Computed values

r2SCAN on r2SCAN+rVV10 geometries run on amorphous HfO2 with 6.7 OH per nm², F atom (bonded to C) of intact adsorbed CH2F2, coverage 0.84 per nm² (remark: one small patch, and a learned potential made the glass) finished: Bader charge of F (ground state) = -0.68 e, Bader charge of F (with the core hole, counting its charge) = 0.05 e, adsorbate's gain of Bader electrons with the core hole (which overstates the charge transfer) = 0.09
r2SCAN on r2SCAN+rVV10 geometries run on clean h-La2O3(0001) surface, F atom (in F5Mo; bonded to Mo, and to 2 La of the surface; F-Mo 1.93 Å, F-surface La 2.84 to 2.87 Å; one of 2 alike) of reacted MoF6 (split into F5MoO (with O from the slab, on La) and F (on La)), coverage 0.83 per nm² (remark: other products may be lower; a little less sure, as it converged slowly) finished: Bader charge of F (with the core hole, counting its charge) = -0.01 e, adsorbate's gain of Bader electrons with the core hole (which overstates the charge transfer) = 0.20